Simulation summary

[r2SCAN0] BaLaNiRuO₆ (space group I-4), Fe-for-Ru substitution, 1 out of 4 (remark: doubtful: the cell isn't fully relaxed): calculated width of the largest electronic gap close to EF = 2.658 eV, calculated HOMO-LUMO energy gap ΔEHL = 2.658 eV, net spin magnetic moment per cell = 20 μB, maximum spin magnetic moment on a single atom = 3.192 μB
[HSE06] MgHg₃Zn₂S₆ (space group Cm): calculated width of the largest electronic gap close to EF = 1.811 eV, calculated HOMO-LUMO energy gap ΔEHL = 1.811 eV